With r²SCAN+rVV10, we obtain for Br7Na3Pu (space group Cm, monoclinic) an effective hole mass mh parallel to [101] of 0.96 mₑ and a hole effective mass along the b axis of 30 mₑ. Calculations on Hf2Pd9Zn (space group P4/mmm, tetragonal) with r²SCAN yield an EFG Vzz (Zn) of 0.56 ×10²¹ V/m², an asymmetry parameter of the electric field gradient at Zn of 0.00, an abs(CQ) for Zn of 1.64 MHz and a highest zero-field quadrupole resonance frequency of the Zn nuclei of 0.492 MHz. With r²SCAN+rVV10, we obtain for C4H7ON (space group P-1, triclinic) a nearest-neighbour H–N distance of 1.03 Å, a nearest-neighbour C–H distance of 1.09 Å and a nearest-neighbour C–O distance of 1.24 Å. With r²SCAN, we obtain for Ir4SiSn3 (space group Pm, monoclinic) a plasma energy ħω_p of 5.16 eV, a vF,rms of 7.09 ×10⁵ m/s, a ρ·λ of 13.9 ×10⁻¹⁶ Ω m², a smallest principal plasma frequency of 3.62 eV, a maximum Drude plasma frequency of 6.03 eV and an electrical resistivity times electron mean free path (ρ·λ) for transport along the best axis of 10.4 ×10⁻¹⁶ Ω m². With r²SCAN+rVV10, we obtain for AuBiS2 (space group R-3m, rhombohedral) an energy above the hull (EAH) of 91 meV per atom, a cohesive energy per atom of 3.34 eV atom⁻¹, a crystal density of 6.97 g/cm³ and a formation energy per atom including spin-orbit coupling of -0.120 eV atom⁻¹. With r²SCAN, we obtain for As4Ir3PdSr2 (space group P-4m2, tetragonal) a DOS at EF of 0.41 per eV per atom. With r²SCAN+rVV10, we obtain for C11H7ClO3 (space group P-1, triclinic) a conduction-band density-of-states effective mass of 6.4 mₑ, an effective density of states in the conduction band at 300 K of 4.1e+20 per cm³, an energy of the next conduction band above the lowest one of 0.10 eV, an effective mass of a hole (m*h) of 7.9 mₑ, a hole density-of-states effective mass of 11 mₑ and an effective valence band density of states (300 K) of 9.3e+20 per cm³. With r²SCAN, we obtain for K3LiPu2O9 (space group P-3m1) a net magnetic moment μ of 0.00 μ_B/atom. With r²SCAN, we obtain for Al9BaRh (space group P63/mmc, hexagonal) a DOS at EF of 0.38 per eV per atom. With r²SCAN, we obtain for LiLuSe2 (space group R-3m, rhombohedral) a number of 5d electrons per lutetium atom in filled states of 1.9, a number of 4f electrons per lutetium atom in filled states of 14, a DOS-weighted average of E − E_VBM over occupied Lu 4f states of -4.28 eV, a number of 4p electrons per selenium atom in filled states of 4.9 and a DOS-weighted average of E − E_VBM over occupied Se 4p states of -2.03 eV. With r²SCAN+rVV10, we obtain for Ta3TeI4Cl3 (space group P3m1) an electron effective mass of 2.10 mₑ. Calculations on Al2CFe2Y2 (space group C2/m, monoclinic) with r²SCAN yield a plasma energy ħω_p of 2.38 eV, a vF,rms of 3.08 ×10⁵ m/s, a ρ·λ of 28.0 ×10⁻¹⁶ Ω m², a smallest principal plasma frequency of 1.15 eV, a maximum Drude plasma frequency of 3.34 eV and an electrical resistivity times electron mean free path (ρ·λ) for transport along the best axis of 14.8 ×10⁻¹⁶ Ω m². With r²SCAN+rVV10, we obtain for LiAgSnCl4 (space group Imma) an electron effective mass of 0.93 mₑ. With r²SCAN, we obtain for AuGaLa2Rh (space group P21/m, monoclinic) a number of 5d electrons per gold atom in filled states of 9.5, an Au 5d-band center vs. EF (occupied states) of -4.92 eV, a number of 4s electrons per gallium atom in filled states of 1.3, a Ga 4s-band center vs. EF (occupied states) of -6.28 eV, a number of 4p electrons per gallium atom in filled states of 2.1 and a Ga 4p-band center vs. EF (occupied states) of -2.63 eV. With r²SCAN+rVV10 shifted to the HSE06 gap, we obtain for ClPbSe (space group C2/m, monoclinic) a refractive index approximately perpendicular to (001) at a wavelength of 589 nm of 2.73, an index of refraction along b at a wavelength of 589 nm of 3.03 and a refractive index for 589 nm light polarised at an angle of 8° to the a-axis of 3.14. Calculations on C15H12CoN6O3 (space group P-1, triclinic) with r²SCAN+rVV10 yield a number of 3d electrons per cobalt atom in filled states of 7.2, a DOS-weighted average of E − E_VBM over occupied Co 3d states of -2.26 eV, a number of 2p electrons per carbon atom in filled states of 2.6, a DOS-weighted average of E − E_VBM over occupied C 2p states of -6.28 eV, a number of 2p electrons per oxygen atom in filled states of 4.5 and a DOS-weighted average of E − E_VBM over occupied O 2p states of -5.35 eV. With r²SCAN, we obtain for PrNiGe3 (space group Cmmm) a λ_dip (reflectance) of 410 nm and a minimum reflectance of the dip of 46 %. With r²SCAN, we obtain for Al5Cs3Ga4 (space group I-4m2, tetragonal) a formation enthalpy of -0.13 eV atom⁻¹. With r²SCAN, we obtain for Ag3In2Sn (space group Cmcm) an interband ε2 at 3 eV of 8.1 and an interband ε2 at 5 eV of 3.0. Calculations on C6H6N2O5 (space group P-1) with r²SCAN+rVV10 yield an average QTAIM charge of C of 0.76 e, an average QTAIM charge of H of 0.49 e, an average QTAIM charge of O of -1.24 e and an average QTAIM charge of N of -0.65 e. With r²SCAN, we obtain for Ca2RhRuO6 (space group P21/c) a net magnetic moment μ of 0.30 μ_B/atom. Calculations on KNpS3 (space group Pm-3m, cubic) with r²SCAN+rVV10 yield an ε′(633 nm) of 4.4 and an imaginary part of the dielectric constant at a wavelength of 633 nm of 5.2. With r²SCAN+rVV10, we obtain for the 121Sb Mössbauer spectrum of LaPSb2 (space group Pm, monoclinic) a mean isomer shift δ with respect to InSb of -1.24 mm/s. Calculations on AgI3Tl (space group P21/m, monoclinic) with r²SCAN+rVV10 yield a V/N of 35.6 A^3/atom.